Computed values

1. Mg3NiSi2O8 (R-3m), temperature: 300: Boltzmann equation in r2SCAN+U (remark: without scattering by spins) r2SCAN+U direction-averaged lattice thermal conductivity κL at 300 K 25.4 W m-1 K-1, κ_lat along the lowest-conductivity axis (T = 300 K, BTE, r²SCAN+U) 25.34 W m-1 K-1, ratio of κph along the most conductive direction to that along the least conductive (300 K, Boltzmann equation, r²SCAN+U) 1.00
2. Mo2O3 (R-3c), temperature: 300: Boltzmann equation in r2SCAN+U (remark: without scattering by spins) r2SCAN+U direction-averaged lattice thermal conductivity κL at 300 K 30.0 W m-1 K-1, κ_lat along the lowest-conductivity axis (T = 300 K, BTE, r²SCAN+U) 24.43 W m-1 K-1, ratio of κph along the most conductive direction to that along the least conductive (300 K, Boltzmann equation, r²SCAN+U) 1.68
3. TiPt2O6 (P42/mnm), temperature: 300: Boltzmann equation in r2SCAN+U r2SCAN+U direction-averaged lattice thermal conductivity κL at 300 K 30.0 W m-1 K-1, κ_lat along the lowest-conductivity axis (T = 300 K, BTE, r²SCAN+U) 26.74 W m-1 K-1, ratio of κph along the most conductive direction to that along the least conductive (300 K, Boltzmann equation, r²SCAN+U) 1.37, mean relative phonon linewidth at 300 K (BTE, r2SCAN+U) 0.76 %, relative contribution of phonon coherences to the lattice thermal conductivity at 300 K (BTE, r2SCAN+U) 1.13 %
4. CuTaO3 (R-3c), temperature: 300: Boltzmann equation in r2SCAN+U r2SCAN+U direction-averaged lattice thermal conductivity κL at 300 K 5.92 W m-1 K-1, κ_lat along the lowest-conductivity axis (T = 300 K, BTE, r²SCAN+U) 5.54 W m-1 K-1, ratio of κph along the most conductive direction to that along the least conductive (300 K, Boltzmann equation, r²SCAN+U) 1.21, r2SCAN+U average phonon linewidth-to-frequency ratio at 300 K 3.7 %, relative contribution of phonon coherences to the lattice thermal conductivity at 300 K (BTE, r2SCAN+U) 10.00 %